{"compound": "clean InAs(110)", "system": "neutral Ge atom on In's site, 1.57 nm² cell", "method": "r2SCAN+rVV10", "⟨d(Ge–host)⟩ for the bonds of Ge in the top atomic layer [angstrom]": 2.47, "mean Ge–host bond distance with Ge in the 2nd atomic layer [angstrom]": 2.52, "mean distance from Ge in the third atomic layer to its bonded host neighbours [angstrom]": 2.54, "fourth-layer mean Ge–host bond length [angstrom]": 2.54, "mean bond length ⟨d(Ge–host)⟩ for Ge at a site in the 6th atomic layer [angstrom]": 2.55}